Calculated properties

NbP [I41md], (110) surface, 8.2 Å film by LAK (remark: doubtful: it includes the strain energy of another functional's geometry) → surface energy 1.96 J/m²
Sc8Cu3AgAl4 [Pm-3m] by SevenNet-l3i5 (machine-learned potential) (remark: doubtful: the cell and its end members may not have kept one structure) → energy of mixing from Sc2CuAl and Sc2AgAl in the Fm-3m structure -0.033 meV/atom
orthorhombic AlCo₈NbTi₂ [Pmm2], Cu_Co (site 2 of 4), 1/16 substitution by DFT (PBEsol) → density of states within about 0.4 eV of the Fermi level 1.297 states/eV per atom, spin polarisation near the Fermi level -0.46 %, largest spin moment on one atom 0.016 μB
SrCaH4 [Pmc21], (010) surface, 20.8 Å film by HSE06+D3(BJ) → ionization potential 4.50 eV